diffusion of the Mo vacancy along the coincidence interface of tetragonal MoSi2(110) with β-Si3N4(0001), matched at 3:1 surface cells, rotated by 29.9°, Si3N4 strained by 3.1% and 2.8%
functional: GGA-PBEsol
remark: the same calculation in r2SCAN missed its lab check; an idealized interface
migration activation energy Ea,m parallel to [-111]: 3.33 eV
migration activation energy in-plane, at right angles to [-111]: 3.33 eV
lowest-direction migration energy relative to bulk: -2.29 eV
migration barrier in the easiest direction minus the bulk's, plus the segregation energy: -3.97 eV